{"formula": "interstitial O atom in the vicinity of the a-Al2O3/a-InGaZnO4 interface", "case": "distance to interface 1 = 1.5 Å, in a-InGaZnO4, CN(O) = 1 at q = +2, CN(Al) = 1 and CN(Ga) = 1 at q = -2", "xc": "HISS", "remark": "one site in one model; includes a wider rearrangement of the stack; the defect moves or rebonds away from this site; not converged with the cell's size; its depth differs with its charge; the same calculation in HSE06 missed its lab check", "transition level above valence band of amorphous InGaZnO4 (+1/-2) [eV]": 1.71}
{"formula": "V_O defect in the interface region of a-SiO2 on a-InGaZnO4", "case": "z = 1.2 Å into amorphous InGaZnO4, with z = 0 at interface 2", "xc": "r2SCAN", "remark": "one site in one model; one charge is only metastable; the glass itself may hold the carrier; an unsure charge correction; the same calculation in HSE06 missed its lab check", "transition level above valence band of amorphous InGaZnO4 (0/-1) [eV]": 2.47, "transition level above valence band of amorphous InGaZnO4 (0/-2) [eV]": 2.10, "transition level above valence band of amorphous InGaZnO4 (-1/-2) [eV]": 1.74}